DFT results

Formula & Symmetry & Case & Functional & Remark & Result \\
\hline
In$_{3}$P$_{2}$Sb & I-4m2 & - & GGA-PBEsol & - & volume per atom 28.3 A^3/atom \\
(1 0 1)-oriented PdPb$_{2}$ surface & I4/mcm & film 9.1 angstroms in thickness & GGA-PBE & doubtful & density of states within about 0.2 eV of the Fermi energy 0.559 states/eV per atom \\
Nb2CN & Imm2 & (100) surface, 6.0 Å film & MACE-MPA-0 (machine-learned potential) & - & surface energy σ 2.11 J/m² \\
Ga$_{4}$TeS$_{3}$ & - & ultrathin sheet & CHGNet 0.3.0 (machine-learned potential) & - & alloy formation energy referenced to the corresponding GaS and GaTe sheets 16.26 meV/atom \\
(11-20)-oriented CuPt-ordered In$_{2}$PAs surface & R3m & film 8.5 angstroms in thickness & GGA-PBE & - & electron affinity (EA) 4.03 eV \\
YAgSe2 & P3m1 & - & LDA & - & E$_{f}$ -1.20 eV/atom \\
MgAl & R-3m & - & PET-MAD-S 1.6 (machine-learned potential) & - & volume per atom 18.8 A^3/atom \\
Si$_{6}$GeCSn$_{4}$ & C2 & - & r²SCAN & - & density of states within about 0.4 eV of the Fermi energy 0.069 states/eV per atom \\